Calculated properties

[SevenNet-0 (machine-learned potential)] PbCrF6 (R-3, rhombohedral) (remark: doubtful: it relaxed to a cell whose proportions differ from the given one's by over 8%): elastic stiffness c44 = 17.80 GPa, VRH Poisson's ratio = 0.005, polycrystalline longitudinal sound velocity = 2.304 km/s, polycrystalline transverse sound velocity = 1.626 km/s, θ_D from the mean sound velocity = 200.4 K
[DFT (r2SCAN)] GeSi3 (P-6m2, hexagonal): min. optical phonon freq. at Γ (imag. as negative) = 73.68 1/cm, κ_l,avg (300 K) = 75.33 W/(m·K), 300 K lattice thermal conductivity (LTC) transverse to the c axis = 89.02 W/(m·K), κ_L along the c axis at 300 K = 47.96 W/(m·K), directionally averaged lattice thermal conductivity at 300 K without isotope scattering = 86.38 W/(m·K) [measured: Si0.75Ge0.25 (alloy, amorphous): thermal conductivity 0.76 W/(m K) (film, differential 3-omega), thermal conductivity 0.76 W/(m K) (298 K, sputtered film, out-of-plane)]